At the harmonic transition-state theory on r2SCAN+rVV10//rev-vdW-DF2 level, the reaction Ru(C6H6)(chd)* → Ru(chd)* + C6H6* on Ru(0001) precovered with 7.5 O per nm² (1.59 nm² cell, chd: 1,3-cyclohexadiene) (remark: the same calculation in rev-vdW-DF2 missed its lab check on clean surfaces' barriers; any barrier to entering the layer is left out; DFT didn't follow the whole path; the saddle is mainly another motion than the bond's breaking; may be too fast, as any rise to the separated fragments isn't counted) shows a log10 of the reaction probability per collision from the gas (300 °C, if the layer doesn't block it) of -0.7. At the HSE06 on r2SCAN geometries level, 3C-SiC (F-43m) with Bi on 3.7% of the C sites (1.8×10²¹ cm⁻³) (periodic array of neutral dopants, at the undoped r2SCAN lattice, no spin-orbit coupling) (remark: not checked against measurements) shows a shift of the conduction band edge on doping (aligned at the host's cores) of -0.288 eV, a spectral weight kept by the conduction band edge of 91 % and a share of the conduction band edge on Bi of 4.9 %. At the RPBE-D3//r2SCAN+rVV10 level, aniline adsorbed on bare monoclinic HfO2(-111) (0.76 intact molecules per nm²) shows an adsorption energy (negative if bound) of -1.53 eV. According to HSE06-D3(BJ)//r2SCAN+rVV10, the reaction O-H* + Ru(EtCp)(dmpd) → O-Ru(EtCp)* + Hdmpd (Ru(EtCp)(dmpd) = (2,4-dimethylpentadienyl)(ethylcyclopentadienyl)ruthenium) at a full inhibitor layer of acetic acid (bound by AcOH + OH* → C2H3O2* + H2O; 0.7 per nm²) on methylated amorphous SiO2 with 2.8 × 10¹⁴ Si-CH3/cm² and 1.4 × 10¹⁴ OH/cm² (SiOCH model) (1.45 nm² supercell) (remark: not checked against measurements; one patch of a glass that a learned potential made; the slab may have a lower form) has a reaction energy (from the separated reactants to the adsorbed products) of 0.34 eV and a reaction energy (from the separated reactants to the separated products) of 1.63 eV. At the RPBE//rev-vdW-DF2 level, the reaction RuH2(PF3)2* → RuH(PF3)2* + H* on Ru/Si-terminated CsCl-type RuSi(110) shows an activation barrier from the adsorbed reactant of 0.36 eV. According to scalar-relativistic CCSD(T), a pair of neutral Sr and Mo atoms in vacuum (lowest state found, referenced to the free atoms) (remark: not checked against measurements) has an interaction energy (0.9 Å apart) of 313.5 eV, an interaction energy (1 Å apart) of 200.4 eV, an interaction energy (1.1 Å apart) of 128.7 eV, an interaction energy (1.2 Å apart) of 83.62 eV, an interaction energy (1.3 Å apart) of 55.03 eV and an interaction energy (1.4 Å apart) of 36.02 eV. At the B2GP-PLYP-D3(BJ)//ωB97X-D3(BJ) level, HNO3(g) dissociating to NO2(g) and OH(g) (parent molecule: nitric acid) (remark: not checked against measurements) shows a bond dissociation energy at 0 K of 1.91 eV. According to r2SCAN + SOC, MgAu2Ga (P63/mmc) (remark: not checked against measurements) has a product ρλ of resistivity and mean free path (constant mean free path, along a) of 12.0 ×10⁻¹⁶ Ω m², a product ρλ of resistivity and mean free path (constant mean free path, along c) of 27.7 ×10⁻¹⁶ Ω m² and a product ρλ of resistivity and mean free path (constant mean free path, averaged over directions) of 14.7 ×10⁻¹⁶ Ω m². At the optB86b-vdW on r2SCAN geometries level, Cu hopping between interstitial positions in WSi2 (tungsten silicide) (I4/mmm) (remark: not checked against measurements) shows a migration barrier (within the (001) plane) of 3.02 eV and a upper bound on the migration barrier (in all three dimensions) of 3.69 eV. According to DFT-PBEsol, the (5 3 -1) surface of Cu (Fm-3m) (unreconstructed, vicinal to (110)) (remark: not checked against measurements) has a surface energy of 1.95 J/m2. According to r2SCAN-D4//rev-vdW-DF2, solid Mo(C4H6)3 (C4H6 has SMILES C=CC=C) (P63/m molecular crystal, primitive cell of 2 formula units, disorder represented by an ordered model) (remark: the same calculation in rev-vdW-DF2 missed its lab check on differences between like compounds) has a static sublimation energy (no vibrations) of 85.7 kJ/mol, a sublimation enthalpy at 298 K of 81.0 kJ/mol and a D4 dispersion part of the static sublimation energy of 57.6 kJ/mol. According to transition-state theory on HSE06-D3(BJ)//r2SCAN+rVV10 with a ωB97M-V cluster correction, the etch step (*Si)SiCl3 + Cl(g) → *Si• + SiCl4(g) (Cl• breaking the last Si-Si back bond; once the site has reacted with 2 Cl2) on Si(100)-(2×1):Cl with one Cl on each dimer atom (1.18 nm² surface cell) (remark: r2SCAN+rVV10 missed its lab check on barriers; includes the strain of a crowded layer; semilocal DFT tends to lower or remove radicals' barriers) has a log10 of the rate constant of crossing the barrier in s⁻¹ (from the adsorbed state, 25 °C) of 1.8 and a log10 of the rate constant of crossing the barrier in s⁻¹ (from the adsorbed state, 250 °C) of 6.4. At the ωB97M(2)//PBE0-D3(BJ) level, the gas-phase reaction V(tBu)Cl3 → VCl3 + tBu shows a bond dissociation enthalpy at 298 K of 185.7 kJ/mol. At the CCSD(T)//ωB97X-D3(BJ) level, the removal of one hydrogen atom from an isolated IrH2 molecule to leave IrH (remark: not checked against measurements) shows a bond dissociation energy at 0 K of 3.10 eV. According to PBEsol ΔSCF on r2SCAN+rVV10 geometries, a C atom (bonded to 3 H and C; 0.5 Å above the adsorbate-free surface's top heavy atom; one of 3 alike) of intact adsorbed Si(OEt)4 on bare amorphous InGaZnO4 (coverage 0.86 per nm²) (remark: its lab check passed, but had no case like this; one small patch, and a learned potential made the glass; at best metastable, as a reacted form is lower) has a core-level C 1s binding energy (from the vacuum level of the adsorbate-free surface, calibrated to one measured line) of 290.09 eV. According to ωB97M-V//ωB97X-D3(BJ), gaseous RuCp (name: (cyclopentadienyl)ruthenium) (remark: not checked against measurements; a ground state's spin is unsure) has an adiabatic electron affinity of 0.48 eV and an anion vertical detachment energy of 0.73 eV.